Calculated properties

| compound | case | method | remark | Fe 3d share of the orbital emptied by vertical ionization [%] | C 2p share of the orbital emptied by vertical ionization [%] | O 2p share of the orbital emptied by vertical ionization [%] | C 2s share of the orbital emptied by vertical ionization [%] | Fe 4s share of the orbital emptied by vertical ionization [%] | share of the orbital emptied by vertical ionization that lies outside the free atoms' occupied shells [%] |
|---|---|---|---|---|---|---|---|---|---|
| gaseous Fe(CO)3(PF3) | name: tricarbonyl(trifluorophosphine)iron | ωB97M-V//ωB97X-D3(BJ) | a ground state's spin is unsure | 53 | 16 | 8 | 6 | 5 | 4 |